Calculated properties

Calculations on HfTiIr2Co2Ga2 (P-4m2) with DFT (LDA) (remark: doubtful: it relaxed to a cell whose proportions differ from the given one's by over 8%) yield a density of states within about 0.2 eV of the Fermi level of 0.308 states/eV per atom and a largest spin moment on one atom of 0.000 μB.
Calculations on 1T-NbSe2 with vdW-DF3-opt2 yield a density of states within about 0.2 eV of the Fermi level of 0.579 states/eV per atom, a mean Fermi velocity of 4.822 10⁵ m/s, a shear modulus (Hill average) of 31.95 GPa, a Young's modulus (Hill average) of 77.54 GPa, an elastic constant C11 of 140.5 GPa and an elastic constant C12 of 28.18 GPa.
Calculations on Zr3AlN (Cmcm) (+1.6% biaxial strain in the (010) plane, other dimensions held) with DFT-HSE06 yield a density of states within about 0.2 eV of the Fermi level of 0.390 states/eV per atom, an energy relative to the unstrained cell of 10.09 meV/atom and a mean in-plane stress, positive in tension of 5.650 GPa.
With r2SCAN+D3(BJ), we obtain for cubic TiCu5 (F-43m) (+0.5% [110] uniaxial strain) a density of states within about 0.2 eV of the Fermi level of 0.665 states/eV per atom, an energy relative to the unstrained cell of 0.189 meV/atom and a uniaxial stress, positive in tension of 0.995 GPa.